TiNbGaC (P-6m2), neutral Ti_Nb center, 32-atom supercell; r2SCAN meta-GGA; average outward breathing displacement of the defect's nearest neighbours: -0.024 Å; maximum atomic displacement in the host lattice: 0.048 Å
Ga2Al5PAs6 (Cm), neutral P_Ga center (next to 3 As and 1 P), 28-atom supercell; HSE06 hybrid DFT; average outward breathing displacement of the defect's nearest neighbours: 0.050 Å; maximum atomic displacement in the host lattice: 0.126 Å
PdCo7Si2Ge2 (Pm), neutral V_Co center (site 7 of 7), 24-atom supercell; r2SCAN meta-GGA; average outward breathing displacement of the defect's nearest neighbours: 0.001 Å; maximum atomic displacement in the host lattice: 0.194 Å
Pd2CuIn (I4/mmm), neutral Cu_In center, 32-atom supercell; r2SCAN meta-GGA; average outward breathing displacement of the defect's nearest neighbours: -0.061 Å; maximum atomic displacement in the host lattice: 0.072 Å
ordered Rb0.5K1.5AuSb (Pm), neutral V_Rb center, 32-atom supercell; DFT (PBEsol); average outward breathing displacement of the defect's nearest neighbours: -0.057 Å; maximum atomic displacement in the host lattice: 0.606 Å
ordered ZnS0.125Se0.875 (P3m1), neutral V_Zn center (site 1 of 8), 48-atom supercell; r2SCAN meta-GGA; average outward breathing displacement of the defect's nearest neighbours: -0.108 Å; maximum atomic displacement in the host lattice: 0.140 Å
Ta2WGe3Si3 (C2), neutral Si_Ge center (14-fold site), 27-atom supercell; r2SCAN meta-GGA; average outward breathing displacement of the defect's nearest neighbours: -0.017 Å; maximum atomic displacement in the host lattice: 0.038 Å
La2PdCu3As4 (P-4m2), neutral Cu-on-La antisite, 30-atom cell; r2SCAN meta-GGA; average outward breathing displacement of the defect's nearest neighbours: -0.008 Å; maximum atomic displacement in the host lattice: 0.361 Å
SrYIr4 (F-43m), neutral Ir_Y center, 24-atom supercell; r2SCAN meta-GGA; average outward breathing displacement of the defect's nearest neighbours: -0.084 Å; maximum atomic displacement in the host lattice: 0.155 Å
Ca2Pt4Zn3Ga (P-4m2), neutral V_Pt center (site 2 of 3), 30-atom supercell; r2SCAN meta-GGA; average outward breathing displacement of the defect's nearest neighbours: -0.202 Å; maximum atomic displacement in the host lattice: 0.208 Å
MgNi6Ga8 (R-3), neutral Ni_Ga center (11-fold site), 30-atom supercell; r2SCAN meta-GGA; average outward breathing displacement of the defect's nearest neighbours: -0.056 Å; maximum atomic displacement in the host lattice: 0.173 Å
Nb14MoIn (P4/mmm), neutral V_Nb center (site 1 of 5), 32-atom supercell; r2SCAN meta-GGA; average outward breathing displacement of the defect's nearest neighbours: -0.073 Å; maximum atomic displacement in the host lattice: 0.073 Å
NbPt12Al3 (P4/mmm), neutral V_Al center (site 2 of 2), 32-atom supercell; r2SCAN meta-GGA; average outward breathing displacement of the defect's nearest neighbours: -0.024 Å; maximum atomic displacement in the host lattice: 0.143 Å
Y12In3Al (P4/mmm), neutral In vacancy (site 1 of 2), 32-atom cell; r2SCAN meta-GGA; average outward breathing displacement of the defect's nearest neighbours: 0.049 Å; maximum atomic displacement in the host lattice: 0.074 Å
ZrSiC2 (P3m1), neutral V_Zr center (site 1 of 4), 48-atom supercell; DFT (PBEsol); average outward breathing displacement of the defect's nearest neighbours: -0.197 Å; maximum atomic displacement in the host lattice: 0.307 Å
CdHg2STe2 (C2), neutral Cd_S center, 24-atom supercell; r2SCAN meta-GGA; average outward breathing displacement of the defect's nearest neighbours: 0.318 Å; maximum atomic displacement in the host lattice: 0.742 Å